- BaZnO₂ [P3₁21]: r2SCAN for the defects, against the other code's G0W0 band edges p-type pinning level above the G0W0 valence band edge 0.92 eV
- Rh₄Zn₃Al [P4/mmm]: DFT-r2SCAN E_ads(H) from r2SCAN -0.78 eV, E_ads(S) from r2SCAN -1.783 eV, hydrogen adsorption energy minus sulfur adsorption energy with the r2SCAN meta-GGA functional 1.00 eV
- FeCo10B3 [Fm-3m], dilute Sn solute: DFT-r2SCAN solution energy of Sn relative to its pure element 0.01 eV, solution energy of Sn at the solubility limit 0.01 eV, volume change per Sn solute atom 6.1 Å^3
- Fe10OF19 [Amm2], (115) surface: r2SCAN+U+rVV10 (remark: may be polar) surface energy per unit area 0.82 J m-2
- Ag2CdSiTe4 [I-42m]: DFT-r2SCAN rigidity modulus 15 GPa, Young's modulus 39 GPa
- Mn₃Ni₇ [C2/m]: DFT-r2SCAN crystal density 8.39 g/cm^3, energy above the convex hull of competing phases 37 meV per atom, cohesive energy (E_coh) 4.41 eV atom⁻¹, electronic density of states at the Fermi level N(EF) 0.45 per eV per atom
- Cu₆TaO₈ [I422], neutral oxygen monovacancy (V(O)), μ_O at the O-rich limit: DFT-r2SCAN formation energy 1.48 eV
- WRu3Si2 [P4/mmm], (110) surface: PET-MAD, on structures that it relaxed and DFT didn't (remark: on (110), next to Ru) ΔE‡(H₂* dissociation, MLIP//MLIP) 0.13 eV, ETS for H₂ dissociation (relaxed and evaluated with an ML potential) -0.32 eV, co-adsorption energy of neighbouring H₂ fragments from a machine-learning interatomic potential at its own optimised geometries -0.33 eV
- Pr₃Th₅As₈ [R3̄m]: r2SCAN+rVV10 mean atomic volume 27.2 Å^3/atom
- Ba3ZrIr2O9 [P63/mmc], neutral O vacancy, O-rich: DFT-r2SCAN formation energy 3.23 eV
- K₂HoMoO₄(PO₄) [Ibca]: DFT-r2SCAN rigidity modulus 26 GPa, Young's modulus 68 GPa
- Ti₃Pd [P4/mmm], neutral palladium monovacancy (V(Pd)): DFT-r2SCAN change in net magnetic moment per vacancy 1.24 Bohr magnetons